First-principles data

B2Al3In3Sb4As4 in C2 was studied in DFT (r2SCAN), where its density equals 5.086 g/cm³, its mean distance to the nearest neighbour equals 2.375 Å, its lattice constant a equals 11.64 Å, its lattice constant b equals 11.82 Å, its lattice constant c equals 8.188 Å and its β of the conventional cell equals 134.3 °.
Within DFT (r2SCAN), Ti3NbNiCu3 in #25 is found to have a density of 7.119 g/cm³, a mean distance to the nearest neighbour of 2.556 Å, a lattice constant a of 3.094 Å, a lattice constant b of 6.204 Å, a lattice constant c of 5.903 Å and a mean distance from Ti to its 14 nearest neighbours of 2.854 Å.
Ba3SiS2O3 in #160 was studied in hybrid DFT (HSE06), where its density equals 4.305 g/cm³, its mean distance to the nearest neighbour equals 2.186 Å, its lattice constant a equals 8.286 Å, its lattice constant c equals 10.75 Å, its mean distance from O to its nearest neighbour equals 1.641 Å and its mean distance from S to its nearest neighbour equals 2.581 Å.
Cs2Zn7CdP2As4 in Fmm2 was studied in DFT (r2SCAN), where its density equals 5.349 g/cm³, its mean distance to the nearest neighbour equals 2.657 Å, its lattice constant a equals 8.330 Å, its lattice constant b equals 8.407 Å, its lattice constant c equals 21.23 Å and its mean distance from Zn to its 4 nearest neighbours equals 2.549 Å.
Cu2HgSiTe4 in #31 was studied in hybrid DFT (HSE06), where its density equals 6.376 g/cm³, its mean distance to the nearest neighbour equals 2.578 Å, its lattice constant a equals 8.644 Å, its lattice constant b equals 7.373 Å, its lattice constant c equals 7.079 Å and its mean distance from Te to its 4 nearest neighbours equals 2.643 Å. Experimentally, Cu2HgSiTe4 (tetragonal, I-42m) has a density of 6.5416 g/cm³ (calculated from X-ray cell).
YLuTa2O8 in #82 was studied in DFT (r2SCAN), where its density equals 8.587 g/cm³, its mean distance to the nearest neighbour equals 1.957 Å, its lattice constant a equals 5.175 Å, its lattice constant c equals 10.89 Å, its mean distance from Lu to its 8 nearest neighbours equals 2.326 Å and its mean distance from Y to its 8 nearest neighbours equals 2.348 Å.
Within DFT (r2SCAN), SrCaS4 in #125 is found to have a density of 3.150 g/cm³, a mean distance to the nearest neighbour of 2.409 Å, a lattice constant a of 6.017 Å, a lattice constant c of 7.455 Å and a mean distance from S to its nearest neighbour of 2.101 Å.
Pd7AuAl8 in #8 was studied in DFT (r2SCAN), where its density equals 7.746 g/cm³, its mean distance to the nearest neighbour equals 2.533 Å, its lattice constant a equals 12.02 Å, its lattice constant b equals 6.255 Å, its lattice constant c equals 8.919 Å and its β of the conventional cell equals 132.2 °.
MnPt4Co2Ni2 in Immm was studied in DFT (r2SCAN), where its density equals 14.82 g/cm³, its mean distance to the nearest neighbour equals 2.566 Å, its lattice constant a equals 3.736 Å, its lattice constant b equals 7.962 Å, its lattice constant c equals 8.066 Å and its mean distance from Ni to its 12 nearest neighbours equals 2.637 Å.
Within DFT-PBEsol, Sc3UCo6Ge2 in #156 is found to have a density of 8.829 g/cm³, a mean distance to the nearest neighbour of 2.497 Å, a lattice constant a of 5.011 Å, a lattice constant c of 7.541 Å, a mean distance from U to its 16 nearest neighbours of 2.885 Å and a mean distance from Sc to its 16 nearest neighbours of 2.893 Å.
Within DFT (r2SCAN), MgScAg10 in #44 is found to have a density of 8.986 g/cm³, a mean distance to the nearest neighbour of 2.904 Å, a lattice constant a of 8.749 Å, a lattice constant b of 9.586 Å, a lattice constant c of 5.058 Å and a mean distance from Sc to its 12 nearest neighbours of 2.938 Å.
Y4GaScN6 in #12 was studied in hybrid DFT (HSE06), where its density equals 5.785 g/cm³, its mean distance to the nearest neighbour equals 2.293 Å, its lattice constant a equals 5.849 Å, its lattice constant b equals 9.950 Å, its lattice constant c equals 5.849 Å and its β of the conventional cell equals 110.8 °.
Within DFT (r2SCAN), NiMoB in #125 is found to have a density of 8.768 g/cm³, a mean distance to the nearest neighbour of 2.147 Å, a lattice constant a of 5.274 Å, a lattice constant c of 9.013 Å and a mean distance from Ni to its 4 nearest neighbours of 2.177 Å.
Within DFT-PBEsol, Fe5CoPtNi5 in #8 is found to have a density of 10.22 g/cm³, a mean distance to the nearest neighbour of 2.447 Å, a lattice constant a of 10.69 Å, a lattice constant b of 3.583 Å, a lattice constant c of 7.849 Å and a β of the conventional cell of 116.6 °.
Within DFT (r2SCAN), Ti4Ta2MoWAl16 in Pm is found to have a density of 5.621 g/cm³, a lattice constant a of 6.371 Å, a lattice constant b of 7.880 Å, a lattice constant c of 7.824 Å, a β of the conventional cell of 108.0 ° and a mean distance from Mo to its 12 nearest neighbours of 2.816 Å.
Ag4Au2Cu in Immm was studied in DFT (r2SCAN), where its density equals 12.71 g/cm³, its mean distance to the nearest neighbour equals 2.774 Å, its lattice constant a equals 2.885 Å, its lattice constant b equals 4.017 Å, its lattice constant c equals 20.04 Å and its mean distance from Ag to its 12 nearest neighbours equals 2.867 Å.
Ni7PtSn8 in #164 was studied in DFT (r2SCAN), where its density equals 9.250 g/cm³, its mean distance to the nearest neighbour equals 2.570 Å, its lattice constant a equals 7.944 Å, its lattice constant c equals 5.110 Å, its mean distance from Pt to its 8 nearest neighbours equals 2.666 Å and its mean distance from Ni to its 8 nearest neighbours equals 2.600 Å.
Within DFT (r2SCAN), Pb8Sn2SeS5Te4 in #38 is found to have a density of 7.225 g/cm³, a mean distance to the nearest neighbour of 2.915 Å, a lattice constant a of 6.237 Å, a lattice constant b of 6.237 Å, a lattice constant c of 31.25 Å and a mean distance from Se to its 6 nearest neighbours of 3.088 Å.
Mg3Zn5S3O2SeTe2 in #25 was studied in DFT (r2SCAN), where its density equals 4.359 g/cm³, its mean distance to the nearest neighbour equals 2.240 Å, its lattice constant a equals 3.905 Å, its lattice constant b equals 7.769 Å, its lattice constant c equals 10.82 Å and its mean distance from Zn to its nearest neighbour equals 2.111 Å.
InB2As3 in #44 was studied in DFT (r2SCAN), where its density equals 5.650 g/cm³, its mean distance to the nearest neighbour equals 2.176 Å and its mean distance from In to its 4 nearest neighbours equals 2.575 Å.
CsRbNa4AsP in #5 was studied in hybrid DFT (HSE06), where its density equals 2.701 g/cm³, its mean distance to the nearest neighbour equals 3.133 Å, its lattice constant a equals 10.05 Å, its lattice constant b equals 14.70 Å, its lattice constant c equals 8.552 Å and its β of the conventional cell equals 126.0 °.
Hf6InGaN in P3m1 was studied in DFT (r2SCAN), where its density equals 12.48 g/cm³, its mean distance to the nearest neighbour equals 2.412 Å, its lattice constant a equals 6.201 Å, its lattice constant c equals 5.071 Å, its mean distance from In to its 12 nearest neighbours equals 3.102 Å and its mean distance from Ga to its 12 nearest neighbours equals 3.096 Å.
Lu6IrO12 in #148 was studied in hybrid DFT (HSE06), where its density equals 9.767 g/cm³, its mean distance to the nearest neighbour equals 2.065 Å, its lattice constant a equals 9.610 Å, its lattice constant c equals 9.144 Å and its mean distance from Lu to its 6 nearest neighbours equals 2.248 Å.
Within DFT-PBEsol, FeMn4CoPt4 in #38 is found to have a density of 13.99 g/cm³, a mean distance to the nearest neighbour of 2.478 Å, a lattice constant a of 4.312 Å, a lattice constant b of 2.838 Å, a lattice constant c of 21.62 Å and a mean distance from Co to its 12 nearest neighbours of 2.603 Å.
Hf2Zr4FeSn2 in Amm2 was studied in DFT (r2SCAN), where its density equals 8.867 g/cm³, its mean distance to the nearest neighbour equals 2.815 Å, its lattice constant a equals 3.416 Å, its lattice constant b equals 13.87 Å, its lattice constant c equals 8.028 Å and its mean distance from Zr to its 2 nearest neighbours equals 2.688 Å.
Within DFT (r2SCAN), TiCu3AgAl in #38 is found to have a density of 7.542 g/cm³, a mean distance to the nearest neighbour of 2.578 Å, a lattice constant a of 4.377 Å, a lattice constant b of 4.430 Å, a lattice constant c of 8.479 Å and a mean distance from Cu to its 14 nearest neighbours of 2.784 Å.
Within DFT (r2SCAN), Cd2Si2As3P in #5 is found to have a density of 4.796 g/cm³, a mean distance to the nearest neighbour of 2.379 Å, a lattice constant a of 12.24 Å, a lattice constant b of 5.881 Å, a lattice constant c of 5.842 Å and a β of the conventional cell of 117.9 °.
Within rev-vdW-DF2, Sn4Sb3AsS2Te8 in #8 is found to have a density of 6.124 g/cm³, a mean distance to the nearest neighbour of 2.979 Å, a lattice constant a of 34.94 Å, a lattice constant b of 4.280 Å, a lattice constant c of 7.421 Å and a β of the conventional cell of 102.2 °.
Sc3Ni3Li2ZnAl3 in #44 was studied in DFT (r2SCAN), where its density equals 4.491 g/cm³, its mean distance to the nearest neighbour equals 2.641 Å, its lattice constant a equals 4.325 Å, its lattice constant b equals 13.04 Å, its lattice constant c equals 6.179 Å and its mean distance from Zn to its 8 nearest neighbours equals 2.678 Å.
Within hybrid DFT (HSE06), Cd8O2Se5S in P1 is found to have a density of 5.669 g/cm³, a mean distance to the nearest neighbour of 2.376 Å, a lattice constant a of 6.713 Å, a lattice constant b of 7.162 Å, a lattice constant c of 8.275 Å and a mean distance from S to its 4 nearest neighbours of 2.559 Å.
Within DFT (r2SCAN), Cu3Al2Te6 in #146 is found to have a density of 5.410 g/cm³, a mean distance to the nearest neighbour of 2.555 Å, a lattice constant a of 7.206 Å, a lattice constant c of 20.68 Å and a mean distance from Cu to its 4 nearest neighbours of 2.552 Å.
Within DFT-PBEsol, Mn2IrRh2PtAlGa in #24 is found to have a density of 12.20 g/cm³, a mean distance to the nearest neighbour of 2.590 Å, a lattice constant a of 6.010 Å, a lattice constant b of 6.010 Å, a lattice constant c of 12.05 Å and a mean distance from Al to its 14 nearest neighbours of 2.775 Å.